Cs2InCrI5Cl (space group No. 107); HISS (remark: not the ground state); calculated band gap 1.32 eV
Ag12SnSb3 (space group No. 42); PET-OMat-S (machine-learned potential); transverse speed of sound in a polycrystal 1.287 km/s; elastic Debye temperature 160.7 K
CoCrO4 (1 1 0) surface (space group No. 63), thickness t = 13.4 Å; r²SCAN (remark: doubtful: the cell isn't fully relaxed); largest spin moment on one atom 2.652 μB
FeZrAs2 (space group No. 129), point defect As(Fe)^{×}, supercell of 32 atoms; r²SCAN; density of states within about 0.4 eV of the Fermi level 0.580 states/eV per atom
CuAg5ZnO8 (space group No. 71); r²SCAN; density of states within about 0.4 eV of the Fermi level 0.458 states/eV per atom; energy of mixing from Cu6ZnO8 and Ag6ZnO8 in the Fm-3m structure -2.152 meV/atom
ZrCu2Ga (10-10) surface (space group No. 194), thickness t = 7.2 Å; SG4 (remark: doubtful: it includes the strain energy of another functional's geometry); surface energy 2.29 J/m2
CoSbO4 (space group No. 15); GGA-PBEsol; net moment 0.33 μB/atom
Ba3CaRh2O9 (space group No. 164), point defect Al(Rh), substituted fraction x = 1/4; GGA-PBEsol (remark: doubtful); density of states within about 0.4 eV of the Fermi level 0.508 states/eV per atom; net spin moment of the cell 7.823 μB; largest spin moment on one atom 1.130 μB
HfGeO4 (space group No. 113), point defect Ga(Ge), substituted fraction x = 1/4; r2SCAN+D3(BJ)-ATM; substitution energy 1.15 eV
Y4As3Te (space group Pmmm), I substituting for Te, 1 in 4; r2SCAN+rVV10 (remark: doubtful); substitution energy 1.05 eV
Rb2Si2Se5 (space group No. 15); B3PW91; calculated widest gap near the Fermi level 3.835 eV; calculated gap between filled and empty levels 3.835 eV
Hf2Mo3Si4 (0 1 0) surface (space group No. 14), thickness t = 13.4 Å; HSE (remark: doubtful: it includes the strain energy of another functional's geometry); surface energy 2.39 J/m2
NaTaN2 (space group No. 122); r²SCAN; energy of formation -1.08 eV/atom
Pd3Ag (space group No. 65), point defect V(Ag)^{×}, supercell of 32 atoms; r²SCAN; density of states within about 0.4 eV of the Fermi level 1.069 states/eV per atom
Rb2Hg3Sn2S8 (space group P-1); r2SCAN+D3(BJ)-ATM; hole mass (harmonic mean over directions) 1.287 m_e
MgPdGa (space group I4mm), (100) surface, 4.9 Å film; r²SCAN; mean distance to the nearest neighbour 2.679 Å; distance between the film's outermost nuclei 3.470 Å; shortest distance between two atoms 2.571 Å